{"compound": "gas-phase dissociative electron attachment e⁻ + ReO2(NMe2) → ReO(NMe2)⁻ + O", "method": "r2SCAN-D4//ωB97X-D3(BJ)", "remark": "not checked against measurements", "thermochemical threshold energy at 0 K [eV]": 6.37}
{"compound": "gas-phase dissociative electron attachment e⁻ + Al(OMe)3 → Al(OMe)2⁻ + OCH3", "method": "PBE0-D3(BJ)//ωB97X-D3(BJ)", "remark": "not checked against measurements", "thermochemical threshold energy at 0 K [eV]": 3.18}